DFT results

r2SCAN+rVV10 gives tetragonal CaTi$_4$O$_9$ (space group P4/n) a volumetric mass density of 3.83 g/cc, an E$_{hull}$ (compound itself excluded from the hull) of 122 meV/atom and a cohesion energy of 6.70 eV/atom.